First-principles data

crystal, symmetry, case, method, C–Si distance to the 4 nearest Si neighbors [Å], stretching force constant between carbon and each of its 4 nearest silicon atoms [eV/Å²]
diamond cubic Si, Fd-3m, "carbon at a substitutional site, neutral", DFT-HSE06, 2.02, 5.4